Calculations on the reaction O-SiH(NMe2)2* + NH3 → O-Si(NH2)(NMe2)2* + H2 (co-reactant's ligand exchange; following O-H* + SiH(NMe2)3 → O-SiH(NMe2)2* + HNMe2; the grafted Si is bonded to one O of the surface) on α-cristobalite SiO₂(101) slab with 4.9 single Si–OH groups per square nanometer of surface (computational cell spanning 1.63 nm^2) with transition-state theory on HSE06-D3(BJ)//r²SCAN+rVV10 with a CCSD(T) cluster correction (remark: r2SCAN+rVV10 missed its lab check on barriers; a higher saddle may lie on the way) yield a log10 of the rate constant (s⁻¹) for reaction from the adsorbed state at 300 °C of -4.8 and a log10 of the rate constant (s⁻¹) for reaction from the adsorbed state at 400 °C of -2.5.